Computed values

Formula  Symmetry  Case  Method  Remark  Result
Y5Ir4Ni (101)  P4/mmm, no. 123  9.8 Å thin film  HSE  -  density of states within about 0.2 eV of the Fermi energy 0.467 states/eV per atom
Nb4VSi3  C2/c, no. 15  neutral missing Si atom (Va_Si) (next to 8 Nb and 2 Si), 32 atoms/cell  HSE  -  density of states within about 0.4 eV of the Fermi energy 0.432 states/eV per atom
GaAl3PSb3  Amm2  -  HSE  doubtful: it includes the strain energy of another functional's geometry  formation enthalpy -0.33 eV/atom
Sr4RhAg  C2/c, no. 15  -  HSE  -  computed energy gap 0.00 eV
YRhSb  F-43m, no. 216  La dopant on an Y site (LaY), substitution level 1/8  r²SCAN  -  lattice parameter a 6.551 angstrom; average distance from the impurity site to the 4 nearest atoms 2.885 angstrom; relative change in mean atomic volume 1.372 %
CoPtGe4  R-3m, no. 166  Ni dopant on a Pt site (NiPt), substitution level 1/4  DFT-LDA  doubtful: it includes the strain energy of another functional's geometry  substitution energy 0.41 eV
TiO2-II  Pbcn  Co substituting for Ti, 1 in 8  mBEEF  doubtful: it includes the strain energy of another functional's geometry  substitution energy 7.79 eV
Y3PdZn2  P4/mmm, no. 123  neutral missing Zn atom (VZn), 24 atoms/cell  r²SCAN  -  average outward displacement of the defect's nearest neighbors -0.016 angstrom; greatest distance moved by any host atom 0.174 angstrom
ScRhCoSi2 (100)  I-4m2, no. 119  5.8 Å thin film  GGA-PBEsol  -  E_surf 2.33 J/m^2
LaNiSi2  -  (11-20) film, about 8 Å thick (on the ordered crystal's own axes), with Ce for the outermost La  GGA-PBEsol  -  density of states within about 0.2 eV of the Fermi energy 1.410 states/eV per atom; DOS spin polarization near EF 68.60 %; highest spin magnetic moment among all atomic sites 0.735 μ_B
hexagonal close-packed nickel  -  substitutional Pd atom (PdNi), substitution level 1/36  GGA-PBEsol  -  density of states within about 0.4 eV of the Fermi energy 1.619 states/eV per atom; DOS spin polarization near EF -71.61 %; total magnetization of the cell 23.32 μ_B; highest spin magnetic moment among all atomic sites 0.688 μ_B
Hf2Ti2Cr3N7  R3m, no. 160  C dopant on a N site (CN) (site 6 of 7), 4.76% C-doped  PBEsol+DMFT  -  max. long-lived d moment (PM state) 2.183 μ_B; maximum instantaneous local moment of a d shell 2.616 μ_B